First-principles data

1. the gas-phase dissociative electron attachment e⁻ + MoF2Cl2 → MoFCl2⁻ + F: PBE0-D3(BJ)//ωB97X-D3(BJ) (remark: not checked against measurements) thermochemical threshold E_th(0 K) 2.47 eV
2. a-In–Ga–Zn–O with cation ratio In:Ga:Zn = 2:3:1, In atom (bonded to 5 O; 3.84 Å from the defect) at an O vacancy holding one H (charge +1; as H on metal; the missing O was bonded to 1 In and 2 Ga; nearest metals Ga at 1.8 Å, In at 2.2 Å, Ga at 2.9 Å, Ga at 3.4 Å and Ga at 3.6 Å): r²SCAN (remark: not checked against measurements; a learned potential made the glass; includes a lasting rearrangement of the glass; without the cell's charged background, about 0.2 eV higher per unit of positive charge; with the core hole its sign may differ) initial-state indium 1s core-electron binding energy minus its mean value in the film without defects 0.10 eV, initial-state In 1s core-level binding energy shift relative to the same atom in the defect-free structure -0.08 eV
3. the gas-phase dissociative ionization e⁻ + GeH3(OtBu) → GeH3 + OtBu⁺ (rearranged) + 2 e⁻: B2GP-PLYP-D3(BJ)//ωB97X-D3(BJ) (remark: not checked against measurements) thermochemical threshold E_th(0 K) 9.64 eV
4. monoclinic ZrO2 (P21/c), H on O's site, threefold O site, charge +1, no free-carrier scattering, 1e20 defects/cm³, averaged over directions: PBEsol (partly with r²SCAN force constants) + T-matrix and Boltzmann transport (remark: the same calculation in r2SCAN missed its lab check on dopants that give free carriers; the defect's scattering is probably a little low; the host's anharmonic force constants fit less well than usual) κ_L at 200 K 15.9 W/m·K, κ_L at 400 K 7.59 W/m·K, κ_L at 600 K 5.25 W/m·K
5. methylated amorphous SiO2 as a model for SiOCH, with 2.8 Si–CH3 nm⁻² and 1.4 OH nm⁻², reaction O-H* + HfCp(OMe)3 → O-Hf(OMe)3* + CpH (HfCp(OMe)3 = (cyclopentadienyl)trimethoxohafnium), surface cell area 1.45 nm²: r²SCAN+rVV10 (remark: not checked against measurements; one patch of a glass that a learned potential made; the slab may have a lower form) ΔE, separated reactants → adsorbed products -0.67 eV, energy of the separated products relative to the separated reactants -0.30 eV, ΔE_rxn (separated reactants → separated products, surface annealed) -0.60 eV, desorption energy E_des of the gas-phase product 0.37 eV
6. TiN(111), with a full layer of O in the places of the next N, and H on one O in three, RuO4 adsorbed, 0.93 nm² cell: transition-state theory on r²SCAN+rVV10 (remark: not checked against measurements; includes a rearrangement of the surface) k_B T² d ln k_des/dT for molecular desorption at 250 °C 3.45 eV, log10(ν_des / s⁻¹) for desorption of the intact molecule at 250 °C 16.3, log10(k_des/s⁻¹) for molecular desorption at 150 °C -24.8, log10(k_des/s⁻¹) for molecular desorption at 250 °C -16.9, log10(k_des/s⁻¹) for molecular desorption at 350 °C -11.6, log10(k_des/s⁻¹) for molecular desorption at 450 °C -7.8
7. the gas-phase ion-pair formation e⁻ + Ga(OiPr) → Ga⁺ + OiPr⁻ + e⁻: B2GP-PLYP-D3(BJ)//ωB97X-D3(BJ) (remark: not checked against measurements) thermochemical threshold E_th(0 K) 8.42 eV
8. wurtzite ZnO (P63mc), Cu on Zn's site next to a vacancy of O, charge +2, spin 1/2, about Cs symmetry, nucleus: Zn with 4 O at 1.95 to 1.97 Å, 3.33 Å from the atom with the most spin, mean of 2 alike: DD-PBE0 on HSE06 geometries (remark: the isotropic part lacks core polarization) a_iso(⁶⁷Zn) -1.45 MHz, ⁶⁷Zn dipolar hyperfine coupling T (A∥ = a_iso + 2T) 0.26 MHz
9. a-Ta2O5 slab with 4.7 surface OH per nm², reaction O-H* + Ru(EtCp)2 → O-Ru(EtCp)* + EtCpH (Ru(EtCp)2 = bis(ethylcyclopentadienyl)ruthenium) at a full inhibitor layer of acetic acid (bound by AcOH + OH* → C2H3O2* + H2O; 3.9 per nm²), less one molecule per cell,, surface cell area 1.27 nm²: HSE06-D3(BJ)//r²SCAN+rVV10 (remark: not checked against measurements; one patch of a glass that a learned potential made; other bonds change too; the slab has a lower form) ΔE, separated reactants → adsorbed products 0.07 eV, energy of the separated products relative to the separated reactants 1.30 eV
10. formation of Rh(SiH2Cl)Cl2(CO)2 from RhCl(CO)2 and SiH2Cl2 by gas-phase oxidative addition: transition-state theory with Eckart tunneling on PBE0-D3(BJ)//ωB97X-D3(BJ) (remark: the same calculation in ωB97M-V missed its lab check on rates; overstated, as the saddle lies below the reactants; may be far slower at low pressure) log10 k at 100 °C (high-pressure limit, k in cm³ molecule⁻¹ s⁻¹) -11.5, log10 k at 200 °C (high-pressure limit, k in cm³ molecule⁻¹ s⁻¹) -12.4, log10 k at 300 °C (high-pressure limit, k in cm³ molecule⁻¹ s⁻¹) -12.9, log10 k at 400 °C (high-pressure limit, k in cm³ molecule⁻¹ s⁻¹) -13.2
11. [HfF4(H2O)2] dissolved in water, octahedral coordination, spin singlet: B3LYP-D4/C-PCM with no outer waters largest harmonic wavenumber 3824 cm-1
12. Br-exchanged Si(111):H (one H per top Si atom) with 2.6 H per nm² converted to Br, 1.15 nm² supercell: HSE06//r²SCAN+rVV10 (remark: r2SCAN+rVV10 missed its lab check on level shifts) vacuum potential energy step change from the unmodified surface, relative to the deep-slab potential 0.55 eV
13. polar orthorhombic (Pca21) ZrO2 with Cr on 6.25% of the cation sites and compensating vacancies on 1.56% of the O sites, stress-free, one quasi-random Zr30Cr2O63 cell, uniform polarization reversal with oxygen crossing the cation planes, through Pbcm: PBEsol (remark: the same calculation in r2SCAN+rVV10 missed its lab check; real films switch at far lower fields) homogeneous-switching coercive field from the path's steepest slope, forward 17.5 MV/cm, intrinsic E_c from the steepest slope of the path (backward) 17.1 MV/cm
14. phosphorus ad-atom on a single freestanding sheet of 2H-phase WSe2: r²SCAN+rVV10 with spin–orbit coupling (remark: the same atoms are lower as another defect; such values missed their lab check) (1+/0) charge transition level above the VBM -0.18 eV, (1+/0) charge transition level below the CBM 1.59 eV, (+1/0) transition level referenced to vacuum -5.27 eV, (0/1-) charge transition level above the VBM 1.22 eV, (0/1-) charge transition level below the CBM 0.19 eV, (0/-1) transition level referenced to vacuum -3.87 eV
15. gaseous ZnCl(OH)⁻, doublet, anion of: chloro(hydroxo)zinc: ωB97X-D3(BJ) harmonic frequency 1 of 6 (lowest to highest) 116 cm-1, harmonic frequency 2 of 6 (lowest to highest) 264 cm-1, harmonic frequency 3 of 6 (lowest to highest) 303 cm-1, harmonic frequency 4 of 6 (lowest to highest) 516 cm-1, harmonic frequency 5 of 6 (lowest to highest) 739 cm-1, harmonic frequency 6 of 6 (lowest to highest) 3858 cm-1
16. HfSi (Pnma), (011) surface, outer planes as cut: Hf2/Si2/Si2/Hf2 at depths of 0.0/0.8/1.5/2.3 Å, axes: 6.9 × 3.8 × 5.2 Å: r²SCAN+rVV10//rev-vdW-DF2 (remark: not checked against measurements) specific surface energy 2.5 J/m2
17. (001)-oriented polar orthorhombic Hf0.5Zr0.5O2 (space group Pca2_1) between short-circuited (110)-oriented tungsten electrodes, 8 cation planes thick, ordered alloy, bcc W strained to fit the film, abrupt single-domain model, polarization counted from cubic fluorite, with 1/2 O removed and 1/2 F added for each outermost cation at its top interface: RPBE on r²SCAN+rVV10 geometries (remark: not checked against measurements) up-minus-down polarization difference in n-type SBH, averaged over both electrodes 0.06 eV, ΔE (P_up state minus P_down state) -0.05 J/m2
18. monoclinic InGaZnO4 (P2/m, monoclinic), hydrogen interstitial defect neighboring an oxygen self-interstitial, Ga and Zn ordered in rows, charge -1, C1 but nearly Cs symmetry, local vibrational mode: the 2nd highest of 4 found about its light atoms, a bend or wag of H across its bond to O: HSE06 at r²SCAN's lattice (remark: the defect has a further local mode, which wasn't calculated) harmonic frequency 862 cm-1
19. cristobalite-like GeSe2 (I-42d, tetragonal), molybdenum at the germanium position, each chemical potential set to the energy per atom of the pure element: HSE06 (remark: a hybrid suits this metal reservoir poorly; not checked against measurements) defect formation enthalpy with the Fermi energy at midgap 0.84 eV, stable charge state q at midgap E_F 0.00 e, defect formation energy of the +1 charge state for E_F at the valence band edge 0.02 eV, defect formation energy of the 0 charge state for E_F at the valence band edge 0.84 eV, defect formation energy of the -1 charge state for E_F at the valence band edge 2.58 eV, defect formation energy of the -2 charge state for E_F at the valence band edge 4.42 eV
20. nickel–antimony neutral-atom pair in isolation, lowest-energy state found, zero impact parameter, as a function of c.m. collision energy: scalar-relativistic ωB97M-V (remark: not checked against measurements) distance of closest approach r_0 at E = 1000 eV 0.623 angstrom, distance of closest approach r_0 at E = 3000 eV 0.4498 angstrom
21. gaseous P2, name: diphosphorus: ωB97M-V//ωB97X-D3(BJ) P(3p) character of the attached electron's orbital at the anion's equilibrium geometry 96 %, residual weight of the relaxed anion's extra-electron orbital after projecting out the occupied free-atom shells 4 %, r_rms (added-electron orbital, anion at its optimized geometry) 2.1 angstrom
22. tetragonal Mo5Si3 (I4/mcm, tetragonal), off-center substitutional N at the Si site, Si on Wyckoff site 8h: r²SCAN + defect scattering theory (remark: not checked against measurements) isotropic average of the dilute-limit defect resistivity per at.% 42.0 μΩ cm per at.%, specific residual resistivity along the a axis (dilute limit) 39.0 μΩ cm per at.%, residual resistivity increase per at.% of defects along [001], dilute limit 48.0 μΩ cm per at.%
23. polar orthorhombic (Pca21) ZrO2 with Sc on 6.25% of the cation sites and compensating vacancies on 1.56% of the O sites, (001) film at 0% biaxial strain, one quasi-random Zr30Sc2O63 cell, uniform polarization reversal through the tetragonal structure: r²SCAN+rVV10 volume per cation site (TS) 33.91 Å3, calculated energy gap (at the transition state) 4.2 eV
24. lanthanum-doped wurtzite AlN (16.7% of cation sites), stress-free, Al40La8N48 SQS supercell, one configuration, monodomain: r²SCAN (remark: not checked against measurements) C11 287 GPa, C12 130 GPa, C13 103 GPa, C33 307 GPa, C44 81 GPa
25. Ge-Ge bond oxidation by HO2⁻ in water (Ge cluster model GeH2(GeH3)-GeH3), microsolvated by 3 additional waters, 1 mol/L etchant, concerted oxidation: LC-ωPBE-D3(BJ)/SMD//B3LYP-D4 (remark: this method missed its lab check) Gibbs free energy of the reactant complex relative to the separated reactants at 25 °C 16.7 kJ mol⁻¹, Gibbs energy of the transition state relative to the separated reactants (2 Ge-O bonds form, Ge-Ge breaks, O-O breaks and H transfer, 25 °C) 148.7 kJ/mol, ΔG_PC relative to isolated reactants (T = 25 °C) -318.7 kJ mol⁻¹
26. gaseous SnCl3Br, name: bromotrichlorotin: ωB97M-V//ωB97X-D3(BJ) Br 4p contribution to the orbital from which the electron is removed in vertical ionisation 90 %, Cl 3p contribution to the orbital from which the electron is removed in vertical ionisation 9 %, RMS radius of the orbital vacated by vertical ionization 1.6 angstrom
27. beta-Ga2O3, carbon at the oxygen position neighboring a vacant oxygen site, -2 charge state, on two oxygen sites, the first with 3 gallium neighbors at 1.84–1.94 Å, the second with 4 at 1.87–2.07 Å: r²SCAN net atomic charge from Bader analysis for one Ga atom 2.9 Å from the center of the defect 1.29 e, net atomic charge from Bader analysis for one O atom 3.0 Å from the center of the defect -1.30 e, net atomic charge from Bader analysis for one O atom 3.2 Å from the center of the defect -1.33 e, net atomic charge from Bader analysis for one Ga atom 3.2 Å from the center of the defect 1.77 e, mean QTAIM charge q(O) of 2 atoms 3.8 Å from the centre of the defect -1.29 e, net atomic charge from Bader analysis for one O atom 3.9 Å from the center of the defect -1.32 e
28. otherwise clean germanium(001)-2×1, strained by −3.0% in-plane, reaction BH2* → BH* + H* (decomposition of an adsorbed fragment; the group's H moves to a surface Ge atom that is two bonds from its site, and its B atom bonds to a surface Ge atom that is bonded to its site) at the two atoms of one dimer (Ge-BH2 and Ge-H), 2.41 nm² supercell: r²SCAN+rVV10 (remark: this method missed its lab check on barriers; the surface rearranged as it relaxed) activation energy E_a 1.63 eV, activation energy of the reverse reaction 1.07 eV
29. SiFI3 adsorbed on the Si-terminated (112) surface of tetragonal WSi2: optB88-vdW//rev-vdW-DF2 (remark: the same calculation in rev-vdW-DF2 missed its lab check on binding energies) harmonic free energy of adsorption at 10 Pa and 200 °C 0.48 eV, harmonic free energy of adsorption at 10 Pa and 300 °C 0.74 eV, harmonic free energy of adsorption at 10 Pa and 400 °C 1.01 eV
30. adlayer of Me-amd on Ru/Si-terminated CsCl-type RuSi(110), 0.97 nm² cell, Me-amd: N,N'-dimethylacetamidinate: rev-vdW-DF2 work function at an adsorbate density of 1.0 nm⁻² 3.90 eV, average QTAIM (Bader) charge per adsorbate at 1.0 nm⁻² -0.36 e, work function at an adsorbate density of 2.1 nm⁻² 3.23 eV, average QTAIM (Bader) charge per adsorbate at 2.1 nm⁻² -0.42 e, work function at an adsorbate density of 3.1 nm⁻² 2.56 eV, average QTAIM (Bader) charge per adsorbate at 3.1 nm⁻² -0.72 e
31. ZrO2 (polar orthorhombic Pca2₁) doped with Zn on 3.12% of the cation sublattice and charge-balanced by vacancies on 1.56% of O sites, σ = 0, Zr31ZnO63 SQS (one configuration), homogeneous P reversal through Pbcm, O anions traversing the metal planes: PBEsol (remark: the same calculation in r2SCAN+rVV10 missed its lab check; real films switch at far lower fields) homogeneous-switching coercive field from the path's steepest slope, forward 14.0 MV/cm, intrinsic E_c from the steepest slope of the path (backward) 14.0 MV/cm
32. La,F-codoped polar orthorhombic Hf0.5Zr0.5O2 (Pca2₁) with La on 6.25% of cation sites and F on 3.12% of anion sites, zero external stress, random alloy modelled by one Hf15Zr15La2O62F2 SQS: r²SCAN+rVV10 density 8.087 g/cm³, effective frequency of the polar phonons 295 cm-1